Computed values

EAM (force field) run on Co3Cu in P4/mmm finished: elastic constant C44 = 95.51 GPa, Poisson's ratio (Hill average) = 0.329, longitudinal speed of sound in a polycrystal = 5.216 km/s, transverse speed of sound in a polycrystal = 2.634 km/s, elastic Debye temperature = 391.6 K
SevenNet-0 (machine-learned potential) run on Mg2SnSe3 in P-3m1 finished: elastic constant C44 = 29.97 GPa, Poisson's ratio (Hill average) = 0.294, longitudinal speed of sound in a polycrystal = 4.363 km/s, transverse speed of sound in a polycrystal = 2.355 km/s, elastic Debye temperature = 273.5 K
PET-MAD-S 1.6 (machine-learned potential) run on Cu2HfWO6 in R-3 finished: elastic constant C44 = 92.36 GPa, Poisson's ratio (Hill average) = 0.349, longitudinal speed of sound in a polycrystal = 5.963 km/s, transverse speed of sound in a polycrystal = 2.872 km/s, elastic Debye temperature = 430.8 K
optB88-vdW run on AuCu3-type YIn3 in Pm-3m finished: elastic constant C44 = 24.89 GPa, Poisson's ratio (Hill average) = 0.312, longitudinal speed of sound in a polycrystal = 3.490 km/s, transverse speed of sound in a polycrystal = 1.823 km/s, elastic Debye temperature = 207.0 K